DFT results

| Formula | Space group | System | Method | Remark | Result |
|---|---|---|---|---|---|
| TaC | Fm-3m | randomly placed Cl atoms on C sites, 5.8 per 100 lattice sites, or 12% of the C sites, atoms at rest, averaged over directions | PBEsol + Kubo-Greenwood | not checked against measurements | residual resistivity 75.3 μΩ cm; residual resistivity per defect concentration 13 μΩ cm per % of sites |
| the reaction MoF2* + H* → MoF* + HF* on Si-terminated hexagonal MoSi2(10-11) | - | - | r2SCAN+rVV10//rev-vdW-DF2 | the same calculation in rev-vdW-DF2 missed its lab check; the saddle is only one stage's, and another may be higher; DFT didn't follow the whole path | activation barrier from the separately adsorbed reactants 1.34 eV |
| HCOOH adsorbed on Ir(111), with a quarter layer of O in fcc hollows (2×2) | - | coverage 0.98 per nm², intact | vdW-DF2 | - | shortest bond from adsorbate O to surface Ir 2.32 Å |
| wurtzite Al0.75Sc0.25N doped with Zr (6.25% of cation sites), charge-compensated by cation vacancies (2.08% of cation sites) | - | (0001) film, in-plane biaxial strain +2%, a single quasi-random Al32Sc12Zr3N48 configuration | r2SCAN+rVV10 | - | volume per cation site 23.26 Å³; c/a ratio 1.440; mean internal parameter u 0.4153; mean in-plane stress (positive if tensile) 5.7 GPa |
| pristine Ru(0001) | - | reaction Ru(EtCp)2 → C14H17Ru* + H* (by C-H scission; Ru(EtCp)2 = bis(ethylcyclopentadienyl)ruthenium) at a full inhibitor layer of 2,2,6,6-tetramethyl-3,5-heptanedione (enol) (bound by Hthd → C11H19O2* + ½ H2; 1.9 per nm²), surface cell area 1.57 nm², p = 10 Pa | transition-state theory on r2SCAN+rVV10 | not checked against measurements; an unconfirmed saddle; assumes that the H is carried off; with estimated vibrations | log10 of the net rate per site in s⁻¹, ignoring competing reactions (150 °C) -10.0; log10 of the net rate per site in s⁻¹, ignoring competing reactions (250 °C) -8.4; log10 of the net rate per site in s⁻¹, ignoring competing reactions (350 °C) -7.3 |
| layer of atomic tantalum adsorbed on the nitrogen-terminated (10-11) face of ε-TaN | - | periodic surface cell of 1.12 square nanometres | RPBE//rev-vdW-DF2 | not checked against measurements | mean formation energy per adsorbate (0.9 per nm², against Ta(s)) 1.72 eV; mean formation energy per adsorbate (14.3 per nm², against Ta(s)) 0.51 eV |
| elementary step Mo(NH2)I2* → Mo(HI)(NH)I* on β-Mo2N(001) with Mo/N termination | - | - | optB88-vdW//rev-vdW-DF2 | the same calculation in rev-vdW-DF2 missed its lab check; the program warned about an electronic state; the barrier may be far too high, as the path may not begin at the reactant's lowest pose; only an estimate, as no saddle converged | activation barrier from the adsorbed reactant 2.79 eV |
| amorphous Ga2O3 (a-Ga2O3) | - | O atom (neighbours Ga at 1.94 Å (which has 5 O), Ga at 2.01 Å (5 O), Ga at 2.04 Å (6 O), Ga at 2.04 Å (5 O)), non-defective cell, melt-quench realization 4 | r2SCAN ΔSCF | not checked against measurements; a learned potential made the glass | core-level O 1s binding-energy shift (relative to its element's mean in the defect-free film) -0.19 eV |
| elementary step SiH4* → SiH3* + H* on F-covered Mo(110) with 10.7 preadsorbed F atoms per nm² | - | periodic surface cell of 1.12 square nanometres | r2SCAN+rVV10//rev-vdW-DF2 | the same calculation in rev-vdW-DF2 missed its lab check on clean surfaces' barriers; the layer rearranges into a higher form than its reference, and a lower one may exist; an adsorbed state may be short-lived; it may split as it lands; the layer has a lower arrangement that the search missed; the top lies below the separated reactants or products | activation barrier from the adsorbed reactant -0.06 eV |
| Ge | - | Ti_Ge, defect conc. 1E20/cm³, charge 0 | HSE06 (partly with r2SCAN force constants) + T-matrix and Boltzmann transport | the same calculation in r2SCAN missed its lab check; from a small supercell, whose images affect the defect strongly | mean phonon-defect scattering rate (0.5 THz) 0.12 ns⁻¹; mean phonon-defect scattering rate (1 THz) 2.3 ns⁻¹; mean phonon-defect scattering rate (1.5 THz) 22 ns⁻¹; mean phonon-defect scattering rate (2 THz) 150 ns⁻¹; mean phonon-defect scattering rate (3 THz) 68 ns⁻¹; mean phonon-defect scattering rate (4 THz) 15 ns⁻¹ |
| amorphous InGaZnO4 (a-InGaZnO4) | - | O atom (bonded to 1 In, 1 Ga and 2 Zn; 3.05 Å from the defect) at interstitial H (charge -1; as H on metal; nearest metals Zn at 1.6 Å, In at 1.9 Å, Zn at 2.6 Å, Ga at 3.0 Å and In at 3.3 Å) | r²SCAN | such values missed their lab check; a learned potential made the glass; usually not the lowest form at this charge | quadrupole coupling C_Q of ¹⁷O -1.25 MHz; field-gradient asymmetry η 0.68 |
| gaseous Co(OMe) | - | name: methoxocobalt | PBE0-D3(BJ)//ωB97X-D3(BJ) | not checked against measurements; a ground state's spin is unsure | adiabatic ionization energy 7.55 eV; vertical electron affinity 1.11 eV; adiabatic electron affinity 1.21 eV |
| the reaction CH3CH2CH2* → CH3CHCH2* + H* on Ni(111) | - | - | RPBE//rev-vdW-DF2 | not checked against measurements | reaction energy (each species adsorbed separately) -0.27 eV |
| amorphous In2O3 (a-In2O3) | - | In atom (bonded to 6 O; 3.86 Å from the defect) at an O vacancy (charge +2; the missing O was bonded to 3 In; nearest metals In at 2.1 Å, In at 2.5 Å, In at 3.3 Å, In at 3.4 Å and In at 3.5 Å) | LAK on r2SCAN geometries | such values missed their lab check, which had only other elements; a learned potential made the glass; includes a lasting rearrangement of the glass | quadrupole coupling C_Q of ¹¹⁵In 165 MHz |
| monoclinic HfO2(-111) fluorinated to 18.3 F atoms/nm² | - | N atom (bonded to 2 C and Si, and to Hf of the surface) of intact adsorbed SiMe3(NMe2), adsorbed at a surface density of 0.76 × 10¹⁴ per cm² | PBEsol ΔSCF on r2SCAN+rVV10 geometries | its lab check passed, but had no case like this; the surface is metastable, as it has a lower form; a bond of the surface opens | core-level N 1s binding energy (from the vacuum level of the adsorbate-free surface, calibrated to one measured line) 406.67 eV |
| gas-phase dissociative electron attachment e⁻ + MgH(tBu) → Mg(tBu)⁻ + H | - | - | ωB97M-V//ωB97X-D3(BJ) | not checked against measurements | thermochemical threshold energy at 0 K 1.93 eV |